DFT results

r2SCAN+rVV10 gives Mo(110) with Cu in a quarter of its top layer (remark: the added element's arrangement is assumed) a work function of 4.5 eV.

LDA on rescaled PBEsol geometries predicts that the (1 1 -2 11)-oriented surface of Ru in P6_3/mmc (non-reconstructed, misoriented from the (0001) plane) (remark: not checked against measurements) has a work function of 5.0 eV.